DFT results

With the study of doping limits (r²SCAN, against HSE06's band edges), we obtain for Lu₂Mo₃O₁₂ [C2/c] a p-type doping limit above the VBM of 2.45 eV and an n-type doping limit below the conduction band minimum of 0.078 eV.
Calculations on Sr₂Pd₃(010) surface [Cmce] with DFT (r2SCAN) (remark: on (010), next to Pd and Sr) yield a N₂ dissociation barrier relative to the adsorbed molecule at the r2SCAN level of 3.10 eV, an energy barrier for dissociating gaseous N₂ on the surface (r²SCAN) of 2.76 eV, a r2SCAN dissociative adsorption energy of N₂ (adjacent fragments) of 2.22 eV and a transition-state (TS) energy for N₂ splitting at the r2SCAN level of 2.762 eV.
With r²SCAN+U, we obtain for La₄MgMo₂O₁₂ [P-1] a surface V_O formation energy of 3.78 eV.
With RPBE, we obtain for the (0001) surface of Cu5Si [P-62m] (slab: large) a H adsorption energy (RPBE) of -0.26 eV, an energy of adsorption of CH₃ (GGA-RPBE) of 1.03 eV and an E_ads(H) − E_ads(CH₃) (RPBE) of -1.29 eV.
Calculations on MgSeO3 [Pnma] with hybrid DFT (HSE06) yield a calculated band-gap energy of 5.60 eV.
Calculations on Ti₈Ga₄CN₃(10-10) surface [P-3m1] with DFT (r2SCAN) yield a r2SCAN-calculated energy of nondissociative adsorption of H₂O of -0.88 eV.
Calculations on CuCd₂GaTe₄ [I-4] (carriers: electrons) with hybrid DFT (HSE06) yield a me* (HSE06, lightest direction) of 0.10 m_e, an effective mass m* of electrons along the axis of largest mass from the HSE06 hybrid functional of 0.10 m_e, an assured electron density-of-states effective mass (HSE06) of 0.09 m_e, an n-type Fermi surface complexity factor Nv*K* from HSE06 of 0.9, an assured Nv*K* for electrons (HSE06) of 0.9 and a minimum vertical separation between the two lowest conduction bands near the CBM (HSE06) of 1.39 eV.
Calculations on Ce₄OsGa [C2/c] with r²SCAN+rVV10 yield an E_form of -0.27 eV atom⁻¹.
Calculations on RhSnS [P21/c] with DFT (r2SCAN) yield a modulus of elasticity in shear of 73 GPa and an elastic modulus of 184 GPa.
With DFT (r2SCAN), we obtain for LaTiGe [P4/nmm] a modulus of elasticity in shear of 41 GPa and an elastic modulus of 101 GPa.
Calculations on PbSi₇ [P-43m] with r²SCAN+rVV10 yield a proportion of the equilibrium crystal habit covered by {100} faces of 12.8 %.
With rev-vdW-DF2, we obtain for ScIn2Te4 [R-3m] an E_form of -0.56 eV atom⁻¹.
With DFT (PBEsol), we obtain for Mo₂Si [I4/mcm] a theoretical density of 8.55 g/cm^3, a formation energy with respect to competing phases of 72 meV/atom and an electronic DOS g(EF) of 0.79 per eV per atom.
With DFT (r2SCAN), we obtain for LiTi₂O₄(001) surface [C2/m] a WF of 2.57 eV.
With DFT (r2SCAN), we obtain for Li2Sr2HfSe5 [C2/m] a modulus of elasticity in shear of 25 GPa and an elastic modulus of 63 GPa.
With r²SCAN+rVV10, we obtain for Na₂MgBr₄ [Cmmm] a theoretical density of 3.35 g/cm^3, a formation energy with respect to competing phases of 12 meV/atom and a cohesive energy (E_coh) of 3.18 eV atom⁻¹.
With DFT (r2SCAN), we obtain for Ru₃Ir₅ [I-4m2] a volume per atom of 13.9 Å3/atom.
Calculations on zircon-type LuPO₄ with hybrid DFT (HSE06) yield a calculated band-gap energy of 8.03 eV. In the lab, LuPO4 (I41/amd) shows a band gap of 8.27 eV (approximate value).
With DFT (r2SCAN), we obtain for Ti₆Mn₅Al(123) surface [Immm] a surface formation energy of 1.82 J/m^2.
With DFT (PBEsol), we obtain for V₂Pt₃ [I4/mmm] an E_form of -0.56 eV atom⁻¹.
Calculations on a neutral O vacancy in pyrochlore Y₂Mn₂O₇ (O-rich conditions) with DFT (r2SCAN) yield a defect formation enthalpy ΔHf of 3.22 eV.
Calculations on cadmium dissolved at low concentration in Hf₃Si₂ [P4/mbm] with DFT (r2SCAN) yield a heat of solution of cadmium on the silicon sublattice of 1.49 eV, a Si-site substitutional solution enthalpy of Cd at solute saturation of 1.49 eV, a volume change per Cd atom substituting for Si of 9.0 Å^3 and a Cd–vacancy binding energy for Cd on the Si site of 0.36 eV.
Calculations on Ba₃Fe₃Ge₂NbO₁₄ [P321] with r²SCANh yield a volume per atom of 14.8 Å3/atom.
Calculations on Cu₃Ta₁₄S₂₄ [P1] with r²SCAN+rVV10 yield a volume per atom of 17.7 Å3/atom.
Calculations on Eu₂GaSi [Amm2] with r²SCAN+rVV10 yield a modulus of elasticity in shear of 32 GPa and an elastic modulus of 78 GPa.
Calculations on Zr3Au [Pm-3m] with DFT (r2SCAN) yield an E_form of -0.25 eV atom⁻¹.
Calculations on Rh₁₆W₇O₄₂(SO₆) [Fmmm] with DFT (r2SCAN) yield a total magnetic moment per atom of 0.00 μB per atom.
Calculations on RaF₂ [Fm-3m] with DFT (r2SCAN) yield a calculated band-gap energy of 6.61 eV.
Calculations on the (001) surface of Ti3O4F [C2/m] with DFT (r2SCAN) yield a surface formation energy of 0.82 J/m^2.
Calculations on AgAl3As2Te2 [Cmm2] with r²SCAN+rVV10 yield a K0 of 61 GPa.
Calculations on YRuRh3Ge6 [Cmm2] (no spin) with DFT (r2SCAN) yield a theoretical density of 8.11 g/cm^3, a cohesive energy (E_coh) of 5.14 eV atom⁻¹ and an electronic DOS g(EF) of 0.165 per eV per atom.
Calculations on Li₃Nd₂(BO₃)₃(001) surface [P2₁/c] with DFT (r2SCAN) yield a surface formation energy of 1.06 J/m^2.